Computed values

Crystal; Case; Method; Remark; Ground-state Bader charge of Ir [e]; Final-state Bader charge of Ir, including the core-hole charge [e]
bare Ir(111) slab; "surface Ir atom (bonded to H and 9 Ir; 0.1 Å above the adsorbate-free surface's top heavy atom) beside the adsorbed product of the step NH3 → NH2* + H* (NH3 dissociates at a bond to H), coverage 0.98 per nm²"; r2SCAN on r2SCAN+rVV10 geometries; the product may have lower forms; -0.04; -0.22